DFT results

Crystal & System & Functional & Remark & Quadrupole coupling C_Q of ¹⁷O [MHz] \\
\hline
amorphous InGaZnO$_{4}$ & O atom (bonded to 2 Ga and 2 Zn; 3.88 Å from the defect) at an O vacancy holding two H (charge 0; as two H on metals; the missing O was bonded to 3 In and 1 Ga; nearest metals Ga at 1.7 Å, In at 2.1 Å, In at 2.3 Å, In at 2.6 Å and Zn at 3.4 Å) & LAK on r2SCAN geometries & such values missed their lab check; a learned potential made the glass; the sign means little, as η is near 1 & 2.73 \\